Computed values

α-cristobalite SiO2(101) with 4.9 single silanols per nm², band of the bend of OH bonded to Ru and Si (one mode per cell) at the reacting site after the step O-H* + RuCp2 → O-Ru(C5H5)* + CpH, 1.6 nm² cell / PBEsol (remark: such values missed their lab check in r2SCAN+rVV10; the product may have lower forms) / wave number (harmonic) 939 cm^-1
gaseous GaMe2(SH)⁻, doublet, anion of: dimethyl(sulfanyl)gallium / ωB97X-D3(BJ) / zero-point energy EZP 2.155 eV
gas-phase dissociation SbH2(SiMe3) → SbH2 + SiMe3 / CCSD(T)//ωB97X-D3(BJ) (remark: not checked against measurements) / D_0 2.58 eV
SiPh(OMe)3 adsorbed on TiN(111), with a full layer of NH in the places of the next N, undissociated, 0.68 molecules/nm² / r²SCAN+rVV10 (remark: an idealized termination) / shortest adsorbate-surface O(ads)···H(surf) contact (non-bonded) 2.33 angstrom / largest-magnitude change in Si-O bond length on adsorption (signed) 0.011 angstrom
YB2C2 [P4/mbm, No. 127], r2SCAN-relaxed structure / LAK + Boltzmann transport with a constant relaxation time (remark: the same calculation in r2SCAN missed its lab check on Hall coefficients for a constant mean free path) / ordinary RH at 295 K (H ∥ a, low-field limit, negative if electron-like) -2.34 ×10⁻¹⁰ m³/C / 295 K low-field ordinary Hall coefficient (B along c, electrons negative, holes positive) -2.87 ×10⁻¹⁰ m³/C / low-field ordinary Hall constant at 295 K, averaged over field directions (positive if hole-like) -2.52 ×10⁻¹⁰ m³/C
reaction Hf(HN(CH3)2)N* → HfN* + HN(CH3)2* on Hf/N-terminated HfN(100) / harmonic transition-state theory on r²SCAN+rVV10//rev-vdW-DF2 (remark: the same calculation in rev-vdW-DF2 missed its lab check on barriers; the program warned about an electronic state) / log10 of the rate constant of the forward reaction in s⁻¹ at 200 °C 4.4 / log10 of the rate constant of the forward reaction in s⁻¹ at 300 °C 5.8 / log10 of the rate constant of the forward reaction in s⁻¹ at 400 °C 6.8 / log10 kb (s⁻¹ per site, unit coverages) at 300 °C 7.2
near-interfacial V_O in an amorphous Al2O3/SiO2 bilayer, both layers amorphous, d = 5.4 Å from interface 2 into a-Al2O3, local coordination 2 × Al / HISS (remark: one site in one model; a metastable level in HSE06; the same calculation in HSE06 missed its lab check) / (+1/0) charge transition level above the a-Al2O3 VBM 4.26 eV
the gas-phase dissociative ionization e⁻ + AlMe(Me-amd) → Al(Me-amd)⁺ + CH3 + 2 e⁻, Me-amd: N,N'-dimethylacetamidinato / CCSD(T)//ωB97X-D3(BJ) (remark: not checked against measurements) / thermochemical threshold at 0 K 8.63 eV